Calculated properties

According to DFT (r2SCAN), Zr at the coincidence interface of Ru(0001) with β-Si3N4(0001) (substitutional solute on the Ru sublattice at 0.9 Å from the interfacial plane, 1.58 nm² per solute, 25:3 supercell matching, rotation 30°, in-plane strain in Si3N4 of 2.6% and 2.6%) (remark: not checked against measurements; an idealized interface, with no sites tried inside the Si3N4) has a ΔE_seg (bulk Ru substitutional reference, negative = exothermic segregation) of -1.70 eV.